Relaxed structures from a DFT study of B on Mg's site next to Sc on Mg's site in MgO (Fm-3m)

They can include metastable forms, forms that only their symmetry keeps from distorting, and reference structures, such as a clean host or a free molecule. Many lattices were held, and may come from another functional. Learned potentials proposed many of the starting structures, and made any amorphous part.

A supercell with the defect (1 B, 37 Mg, 39 O and 1 Sc atoms, charge +1, net moment 1 μB), relaxed in r2SCAN:
78
Lattice="-6.3057 4.2038 -6.3057 4.2038 6.3057 -6.3057 6.3057 -4.2038 -6.3057" pbc="T T T"
Mg 6.283 4.197 -14.785
Mg 2.104 4.211 -14.713
O 4.185 4.207 -14.736
O 2.081 6.327 -14.72
O 6.304 4.207 -12.806
Mg 0.01 -0.002 -12.587
O 0.017 2.11 -12.613
Mg 2.134 2.127 -12.598
O 4.209 2.123 -12.597
Mg 6.27 2.105 -12.556
O 8.394 2.1 -12.598
Mg 0.024 4.224 -12.615
O 2.14 4.218 -12.585
Mg 4.261 4.216 -12.632
O -0.011 6.328 -12.647
Mg 2.095 6.313 -12.637
O 4.2 6.304 -12.605
Mg -0.009 8.407 -12.564
O 0.025 -0.008 -10.516
Mg 2.116 0.007 -10.51
O 4.189 -0.033 -10.516
Mg 6.304 -0.048 -10.515
O 8.42 -0.017 -10.511
O 6.306 1.914 -10.513
O -1.904 2.104 -10.509
Mg 0.078 2.097 -10.492
O 2.158 2.145 -10.511
Mg 4.286 2.093 -10.503
Mg 8.346 2.109 -10.477
Mg -2.085 4.171 -10.463
O 0.016 4.22 -10.519
Mg 2.063 4.221 -10.503
O -2.13 6.264 -10.511
Mg -0.014 6.294 -10.514
O 2.1 6.304 -10.515
Mg -2.119 8.414 -10.508
O -0.006 8.389 -10.52
O 4.429 4.307 -10.415
B 5.912 4.604 -10.116
O 6.211 4.305 -8.633
Mg -2.089 2.108 -8.467
Mg 6.294 2.088 -8.487
O 4.214 -2.103 -8.412
Mg 6.308 -2.096 -8.397
Mg -0.001 0.004 -8.43
O 2.108 0.014 -8.43
Mg 4.201 0.008 -8.435
O 6.302 -0.024 -8.378
O 0.029 2.101 -8.403
Mg 2.115 2.094 -8.404
O 4.207 2.113 -8.403
O -2.121 4.199 -8.406
Mg 0 4.204 -8.399
O 2.108 4.206 -8.407
O -4.201 6.307 -8.409
Mg -2.09 6.312 -8.406
O -0.004 6.288 -8.424
Mg 2.078 6.302 -8.412
Mg 4.141 4.216 -8.34
Mg -4.217 4.271 -8.337
Mg 2.055 -0.029 -6.331
O 4.175 -0.006 -6.278
O -2.136 2.096 -6.344
Mg -0.004 2.096 -6.331
O 2.104 2.064 -6.275
Mg 4.198 2.095 -6.3
O -4.201 4.199 -6.302
Mg -2.092 4.195 -6.305
O -0.003 4.174 -6.326
Mg 2.077 4.192 -6.286
O 4.205 4.202 -6.302
Sc 4.119 -2.106 -6.22
Mg -0.067 0.064 -4.193
Mg -2.114 2.103 -4.219
O 0.005 2.09 -4.208
Mg 2.102 2.144 -4.194
O 2.005 -0.208 -4.108
O -0.028 0.02 -2.07

A supercell with the defect (1 B, 37 Mg, 39 O and 1 Sc atoms, charge +1, net moment 1 μB), relaxed in HSE06:
78
Lattice="-6.3057 4.2038 -6.3057 4.2038 6.3057 -6.3057 6.3057 -4.2038 -6.3057" pbc="T T T"
Mg 6.283 4.197 -14.785
Mg 2.104 4.211 -14.713
O 4.184 4.207 -14.736
O 2.08 6.328 -14.72
O 6.309 4.207 -12.809
Mg 0.01 -0.002 -12.586
O 0.013 2.11 -12.613
Mg 2.134 2.128 -12.597
O 4.209 2.123 -12.596
Mg 6.27 2.106 -12.554
O 8.393 2.105 -12.597
Mg 0.025 4.224 -12.615
O 2.141 4.218 -12.584
Mg 4.265 4.217 -12.632
O -0.012 6.329 -12.647
Mg 2.095 6.314 -12.637
O 4.2 6.304 -12.606
Mg -0.009 8.407 -12.562
O 0.026 -0.008 -10.516
Mg 2.116 0.008 -10.509
O 4.189 -0.035 -10.516
Mg 6.304 -0.05 -10.515
O 8.421 -0.016 -10.511
O 6.305 1.91 -10.513
O -1.901 2.104 -10.513
Mg 0.079 2.097 -10.492
O 2.16 2.146 -10.511
Mg 4.288 2.093 -10.503
Mg 8.345 2.11 -10.477
Mg -2.084 4.169 -10.463
O 0.016 4.221 -10.519
Mg 2.061 4.222 -10.503
O -2.131 6.262 -10.511
Mg -0.015 6.293 -10.513
O 2.1 6.304 -10.515
Mg -2.119 8.415 -10.508
O -0.006 8.387 -10.519
O 4.438 4.31 -10.413
B 5.907 4.61 -10.112
O 6.208 4.307 -8.643
Mg -2.089 2.108 -8.471
Mg 6.293 2.088 -8.489
O 4.215 -2.103 -8.407
Mg 6.308 -2.096 -8.396
Mg -0.001 0.004 -8.431
O 2.108 0.016 -8.431
Mg 4.201 0.008 -8.435
O 6.303 -0.024 -8.377
O 0.029 2.101 -8.403
Mg 2.115 2.094 -8.404
O 4.207 2.112 -8.403
O -2.121 4.199 -8.406
Mg -0.001 4.204 -8.399
O 2.108 4.206 -8.407
O -4.201 6.307 -8.409
Mg -2.09 6.312 -8.406
O -0.005 6.286 -8.424
Mg 2.078 6.302 -8.412
Mg 4.141 4.216 -8.339
Mg -4.218 4.271 -8.336
Mg 2.054 -0.031 -6.332
O 4.174 -0.011 -6.277
O -2.138 2.096 -6.346
Mg -0.005 2.096 -6.332
O 2.104 2.063 -6.274
Mg 4.198 2.094 -6.3
O -4.201 4.199 -6.302
Mg -2.092 4.195 -6.305
O -0.002 4.173 -6.327
Mg 2.077 4.193 -6.285
O 4.206 4.201 -6.302
Sc 4.121 -2.106 -6.222
Mg -0.068 0.065 -4.192
Mg -2.114 2.103 -4.218
O 0.006 2.09 -4.209
Mg 2.102 2.146 -4.194
O 2.003 -0.218 -4.105
O -0.029 0.021 -2.069

A supercell with the defect (1 B, 37 Mg, 39 O and 1 Sc atoms, charge +1, net moment 1 μB), relaxed in PBEsol:
78
Lattice="-6.3057 4.2038 -6.3057 4.2038 6.3057 -6.3057 6.3057 -4.2038 -6.3057" pbc="T T T"
Mg 6.285 4.198 -14.782
Mg 2.103 4.213 -14.712
O 4.185 4.207 -14.734
O 2.081 6.328 -14.718
O 6.311 4.206 -12.797
Mg 0.008 -0.001 -12.588
O 0.012 2.109 -12.614
Mg 2.133 2.127 -12.598
O 4.208 2.123 -12.597
Mg 6.273 2.109 -12.555
O 8.396 2.106 -12.6
Mg 0.021 4.222 -12.615
O 2.14 4.218 -12.583
Mg 4.261 4.215 -12.63
O -0.012 6.329 -12.648
Mg 2.095 6.314 -12.635
O 4.199 6.303 -12.604
Mg -0.009 8.408 -12.563
O 0.022 -0.006 -10.515
Mg 2.115 0.008 -10.508
O 4.189 -0.032 -10.515
Mg 6.304 -0.046 -10.514
O 8.419 -0.013 -10.511
O 6.306 1.924 -10.513
O -1.912 2.104 -10.515
Mg 0.077 2.098 -10.493
O 2.16 2.145 -10.51
Mg 4.285 2.093 -10.502
Mg 8.347 2.113 -10.479
Mg -2.087 4.169 -10.466
O 0.013 4.22 -10.519
Mg 2.061 4.221 -10.502
O -2.131 6.263 -10.511
Mg -0.015 6.294 -10.513
O 2.098 6.304 -10.515
Mg -2.119 8.415 -10.507
O -0.007 8.389 -10.518
O 4.447 4.299 -10.422
B 5.913 4.6 -10.119
O 6.219 4.296 -8.653
Mg -2.09 2.108 -8.467
Mg 6.294 2.089 -8.486
O 4.215 -2.103 -8.406
Mg 6.307 -2.096 -8.397
Mg -0.002 0.004 -8.428
O 2.107 0.014 -8.428
Mg 4.201 0.007 -8.431
O 6.302 -0.022 -8.378
O 0.026 2.102 -8.403
Mg 2.113 2.094 -8.402
O 4.206 2.114 -8.401
O -2.122 4.2 -8.406
Mg -0.002 4.205 -8.399
O 2.106 4.206 -8.407
O -4.202 6.308 -8.41
Mg -2.09 6.313 -8.405
O -0.005 6.289 -8.422
Mg 2.078 6.303 -8.411
Mg 4.14 4.214 -8.339
Mg -4.216 4.27 -8.338
Mg 2.058 -0.031 -6.329
O 4.176 -0.01 -6.279
O -2.137 2.097 -6.345
Mg -0.005 2.097 -6.33
O 2.104 2.063 -6.273
Mg 4.198 2.095 -6.3
O -4.202 4.2 -6.301
Mg -2.092 4.197 -6.304
O -0.002 4.176 -6.325
Mg 2.077 4.193 -6.286
O 4.205 4.202 -6.301
Sc 4.121 -2.107 -6.222
Mg -0.067 0.064 -4.195
Mg -2.114 2.104 -4.218
O 0.005 2.091 -4.209
Mg 2.101 2.147 -4.194
O 2.014 -0.232 -4.117
O -0.024 0.016 -2.076

A supercell with the defect (1 B, 37 Mg, 39 O and 1 Sc atoms, charge +1, net moment 1 μB), relaxed in RPBE:
78
Lattice="-6.3057 4.2038 -6.3057 4.2038 6.3057 -6.3057 6.3057 -4.2038 -6.3057" pbc="T T T"
Mg 6.284 4.198 -14.782
Mg 2.103 4.213 -14.712
O 4.185 4.207 -14.733
O 2.082 6.327 -14.716
O 6.305 4.204 -12.791
Mg 0.008 -0.002 -12.588
O 0.017 2.109 -12.614
Mg 2.132 2.125 -12.599
O 4.207 2.122 -12.597
Mg 6.273 2.107 -12.556
O 8.397 2.099 -12.601
Mg 0.022 4.224 -12.614
O 2.141 4.217 -12.583
Mg 4.258 4.214 -12.627
O -0.011 6.33 -12.649
Mg 2.095 6.313 -12.634
O 4.198 6.304 -12.602
Mg -0.009 8.409 -12.571
O 0.021 -0.006 -10.515
Mg 2.115 0.008 -10.509
O 4.19 -0.03 -10.515
Mg 6.305 -0.043 -10.513
O 8.419 -0.013 -10.51
O 6.309 1.931 -10.514
O -1.917 2.103 -10.509
Mg 0.077 2.098 -10.492
O 2.161 2.144 -10.51
Mg 4.285 2.096 -10.503
Mg 8.35 2.112 -10.478
Mg -2.089 4.171 -10.466
O 0.013 4.219 -10.519
Mg 2.068 4.22 -10.502
O -2.13 6.263 -10.511
Mg -0.015 6.295 -10.515
O 2.098 6.303 -10.516
Mg -2.118 8.414 -10.508
O -0.008 8.39 -10.521
O 4.436 4.296 -10.426
B 5.919 4.593 -10.124
O 6.221 4.294 -8.641
Mg -2.092 2.108 -8.464
Mg 6.295 2.093 -8.485
O 4.214 -2.103 -8.412
Mg 6.307 -2.095 -8.399
Mg -0.002 0.003 -8.427
O 2.107 0.013 -8.426
Mg 4.202 0.009 -8.431
O 6.303 -0.021 -8.379
O 0.026 2.102 -8.402
Mg 2.113 2.093 -8.401
O 4.207 2.115 -8.402
O -2.122 4.2 -8.405
Mg -0.003 4.204 -8.4
O 2.106 4.205 -8.408
O -4.202 6.308 -8.41
Mg -2.091 6.313 -8.404
O -0.005 6.289 -8.42
Mg 2.078 6.302 -8.412
Mg 4.141 4.214 -8.341
Mg -4.216 4.269 -8.339
Mg 2.057 -0.03 -6.325
O 4.177 -0.004 -6.279
O -2.137 2.098 -6.345
Mg -0.006 2.097 -6.329
O 2.104 2.063 -6.273
Mg 4.199 2.097 -6.3
O -4.202 4.199 -6.302
Mg -2.092 4.199 -6.304
O -0.003 4.177 -6.325
Mg 2.078 4.191 -6.286
O 4.205 4.202 -6.302
Sc 4.119 -2.107 -6.22
Mg -0.066 0.062 -4.195
Mg -2.114 2.104 -4.22
O 0.006 2.09 -4.209
Mg 2.101 2.141 -4.194
O 2.017 -0.22 -4.12
O -0.024 0.016 -2.076
